Simulation summary

GaRuO4 (P2_1/c); DFT (r2SCAN); shear modulus μ: 97.7 GPa; modulus of elasticity in tension: 256 GPa; transverse contraction ratio: 0.31; density: 6.29 g/cm³; bulk modulus (K): 222 GPa; universal anisotropic index: 2.5
Mg4PdIn3 (P4/mmm); DFT (r2SCAN); shear modulus μ: 19.9 GPa; modulus of elasticity in tension: 53.3 GPa; transverse contraction ratio: 0.34; density: 5.46 g/cm³; bulk modulus (K): 55.3 GPa; universal anisotropic index: 0.70